Simulation summary

According to r2SCAN+U, MgNiGe2O6 [C2/c, No. 15] (temperature: 600 K) has a lattice thermal conductivity (a) of 3.7 W/(m K), a lattice thermal conductivity (b) of 3.1 W/(m K) and a lattice thermal conductivity (c) of 4.9 W/(m K).
According to r2SCAN+U, NiNb2O6 [P321, No. 150] (temperature: 300 K) has a lattice thermal conductivity of 4.2 W/(m K), an isotopically pure lattice thermal conductivity of 4.2 W/(m K), a lattice thermal conductivity in 100 nm grains of 3.1 W/(m K), a lattice thermal diffusivity of 1.5 mm²/s, an isochoric heat capacity of 2.84 MJ/(m³ K) and a heat capacity weighted anharmonic linewidth percent of frequency of 2.9.
At the r2SCAN level, Zn5Al2S8 [I-4m2, No. 119] (temperature: 600 K) shows a lattice thermal conductivity of 5.3 W/(m K), an isotopically pure lattice thermal conductivity of 5.3 W/(m K), a lattice thermal conductivity in 100 nm grains of 2.9 W/(m K), a lattice thermal diffusivity of 2.6 mm²/s, an isochoric heat capacity of 2.00 MJ/(m³ K) and a heat capacity weighted anharmonic linewidth percent of frequency of 2.3.
According to r2SCAN+U, MgCoFe4O8 [R3m, No. 160] (temperature: 600 K) has a lattice thermal conductivity (a) of 8.7 W/(m K), a lattice thermal conductivity (b) of 8.7 W/(m K) and a lattice thermal conductivity (c) of 8.0 W/(m K).
At the r2SCAN level, NaNdS2 [R-3m, No. 166] (temperature: 600 K) shows a lattice thermal conductivity of 1.6 W/(m K), an isotopically pure lattice thermal conductivity of 1.6 W/(m K), a lattice thermal conductivity in 100 nm grains of 1.3 W/(m K), a lattice thermal diffusivity of 0.95 mm²/s, an isochoric heat capacity of 1.67 MJ/(m³ K) and a heat capacity weighted anharmonic linewidth percent of frequency of 6.8.
At the r2SCAN+rVV10 level, Ba6Te5S [C2/m, No. 12] (temperature: 300 K) shows a lattice thermal conductivity (a) of 3.4 W/(m K), a lattice thermal conductivity (b) of 3.0 W/(m K) and a lattice thermal conductivity (c) of 3.4 W/(m K).
At the r2SCAN level, Na6ZnS4 [P63mc, No. 186] (temperature: 300 K) shows a lattice thermal conductivity (a) of 1.5 W/(m K), a lattice thermal conductivity (b) of 1.5 W/(m K) and a lattice thermal conductivity (c) of 1.7 W/(m K).
According to r2SCAN, Cu6GeMoS8 [P63mc, No. 186] (temperature: 600 K) has a lattice thermal conductivity (a) of 3.0 W/(m K), a lattice thermal conductivity (b) of 3.0 W/(m K) and a lattice thermal conductivity (c) of 2.6 W/(m K).
According to r2SCAN, Mg2GaO2(BO3) [Pbam, No. 55] (temperature: 600 K) has a lattice thermal conductivity (a) of 4.2 W/(m K), a lattice thermal conductivity (b) of 4.2 W/(m K) and a lattice thermal conductivity (c) of 9.2 W/(m K).
According to r2SCAN, defect chalcopyrite CdAl2S4 [I-4, No. 82] (temperature: 300 K) has a lattice thermal conductivity of 6.8 W/(m K), an isotopically pure lattice thermal conductivity of 6.9 W/(m K), a lattice thermal conductivity in 100 nm grains of 3.0 W/(m K), a lattice thermal diffusivity of 4.3 mm²/s, an isochoric heat capacity of 1.57 MJ/(m³ K) and a heat capacity weighted anharmonic linewidth percent of frequency of 1.1.
According to r2SCAN+rVV10, Mg2Ga2Se3S2 [P-3m1, No. 164] (temperature: 300 K) has a lattice thermal conductivity (a) of 12 W/(m K), a lattice thermal conductivity (b) of 12 W/(m K) and a lattice thermal conductivity (c) of 1.2 W/(m K).
At the r2SCAN level, Rb3TlIn2O6 [C2/m] (at 300 K) shows a lattice thermal conductivity (a) of 5.0 W/(m K), a lattice thermal conductivity (b) of 4.7 W/(m K) and a lattice thermal conductivity (c) of 4.0 W/(m K).
According to r2SCAN, Zr2InN [P63/mmc] (at 600 K) (remark: metallic, and in good metals electrons carry most of the heat; by r2SCAN, their part is 23 W/(m K) at 300 K; the lattice part leaves out scattering by electrons, so may be too high) has a lattice thermal conductivity of 6.0 W/(m K), an isotopically pure lattice thermal conductivity of 6.2 W/(m K), a lattice thermal conductivity in 100 nm grains of 4.6 W/(m K), a lattice thermal diffusivity of 2.6 mm²/s, an isochoric heat capacity of 2.29 MJ/(m³ K) and a heat capacity weighted anharmonic linewidth percent of frequency of 1.6.
According to r2SCAN, TaMnIrAl [F-43m] (at 600 K) has a lattice thermal conductivity of 13 W/(m K), an isotopically pure lattice thermal conductivity of 13 W/(m K), a lattice thermal conductivity in 100 nm grains of 8.4 W/(m K), a lattice thermal diffusivity of 4.6 mm²/s, an isochoric heat capacity of 2.88 MJ/(m³ K) and a heat capacity weighted anharmonic linewidth percent of frequency of 0.69.
At the r2SCAN+rVV10 level, MgTe [R-3m, No. 166] (temperature: 600 K) shows a lattice thermal conductivity (a) of 4.0 W/(m K), a lattice thermal conductivity (b) of 4.0 W/(m K) and a lattice thermal conductivity (c) of 0.66 W/(m K).
According to r2SCAN, CdBeS2 [P-4m2, No. 115] (temperature: 600 K) has a lattice thermal conductivity of 5.8 W/(m K), an isotopically pure lattice thermal conductivity of 5.9 W/(m K), a lattice thermal conductivity in 100 nm grains of 3.8 W/(m K), a lattice thermal diffusivity of 2.9 mm²/s, an isochoric heat capacity of 2.05 MJ/(m³ K) and a heat capacity weighted anharmonic linewidth percent of frequency of 3.0.